First-principles data

At the r²SCAN+U level, Bi5Fe2O12 in C2/m shows an atomic volume of 13.6 Å^3/atom.
At the DFT-r2SCAN level, tetragonal O7 Ru1 Sr3 Ti1 (103) in I4mm (O termination above Sr and RuO) shows an E_vac − EF of 2.71 eV.
According to DFT-HSE06, triclinic F2 Fe1 S6 (011) in P-1 (S termination above S and F, from the bulk band edges) has an EA of 3.32 eV.
At the r²SCAN+rVV10 with HSE06 band edges level, Te vacancy in Cd4ZnTe5 in R3m (site 3a at 0 0 0.15, in the growth that favours it most) (remark: further charges may be stable) shows an E_form (EF at midgap) of 1.83 eV.
At the r²SCAN+rVV10 with HSE06 band edges level, a Li substitutional on Cd in monoclinic Al1 Cd1 Cu1 Te3 in Cm shows an acceptor ionization energy (0/-) of 0.15 eV and a (0/-) CTL below the CBM of 1.36 eV.
At the DFT-HSE06 level, a Ga substitutional on In paired with a Mo substitutional on In in bixbyite indium oxide (remark: shallow levels aren't counted) shows a highest stable charge state of 3 e and a lowest stable net charge of 1 e.
According to DFT-r2SCAN, orthorhombic La1 O12 Y7 (011) in I2_12_12_1 (O termination above LaO, from the bulk band edges) has an EA of 0.52 eV.
At the r²SCAN with HSE06 band edges level, an As-on-Al antisite defect in CuAu-ordered Ga0.5Al0.5As in P-4m2 shows a (2+/+) CTL above the VBM of 0.50 eV, a (2+/+) CTL below the CBM of 1.34 eV, a (+/0) CTL above the VBM of 0.96 eV and a donor ionization energy (+/0) of 0.89 eV.